First-principles data

Calculations on lead iron niobium oxide (Pb2FeNbO6) (space group P4/mmm, tetragonal) (-0.75% (100) biaxial strain) with DFT-PBEsol yield a net spin moment of 0.32 Bohr magnetons per atom.

Calculations on InGaAsSb (space group Pmm2, orthorhombic) with DFT-PBE yield an atomic volume of 29.8 A^3/atom.

Calculations on MgZnO2 (space group P3m1) (+3% biaxial strain in the (0001) plane) with DFT-r2SCAN yield a one-third of the trace of the high-frequency dielectric tensor of 3.539 and an orientationally averaged refractive index in the long-wavelength limit of 1.881.

With PBE+U, we obtain for VSbO2F2 (space group C2/c, monoclinic) a lattice constant a of 12.07 Å, a lattice parameter b of 5.113 Å, a c-axis length of 5.620 Å and a β (conventional cell) of 103.7 °.

With DFT-r2SCAN, we obtain for lithium manganese nitride (Li2MnN2) (space group P-3m1, trigonal) (under uniaxial strain of +0.75% in the [1-100] direction) a largest atomic spin magnetic moment of 2.687 Bohr magnetons, an E(ε) − E(0) of 0.470 meV atom⁻¹ and a uniaxial stress (tension positive) of 2.408 GPa.

With HSE06@PBE, we obtain for cadmium magnesium sulfide (Cd3Mg5S8) (space group P3m1, trigonal) a calculated E_g of 2.77 eV.

When Sb (amorphous) is measured, the band gap is 0.1 eV. Calculations on Sb (space group Pm-3m, cubic) with WC+SOC yield a calculated E_g of 0.00 eV.

With DFT-PBEsol, we obtain for zinc scandium aluminum oxide (ZnScAlO4) (space group Imma, orthorhombic) (constrained to the ZnGaAlO4 lattice) an arithmetic mean of the Voigt and Reuss shear moduli of 85.15 GPa, a Hill-averaged Young's modulus of 227.7 GPa, a Voigt-Reuss-Hill Poisson ratio ν_VRH of 0.337, a longitudinal acoustic velocity (polycrystalline average) of 8.474 km/s and a polycrystalline transverse sound velocity of 4.203 km/s.